Calculated properties

formula & system & functional & minimum Ta–Cl distance between central atom and ligand [Å] & longest center-to-ligand Ta–Cl distance [Å] & R_Ta–P [Å] & minimum Cl-Ta-Cl angle [deg] & largest Cl–Ta–Cl bond angle [deg] & smallest ∠(Cl–Ta–P) [deg] \\
\hline
gaseous TaCl5(PMe3)⁺ & doublet, cation of: pentachloro(trimethylphosphine)tantalum & ωB97X-D3(BJ) & 2.213 & 2.350 & 3.113 & 86 & 156 & 66 \\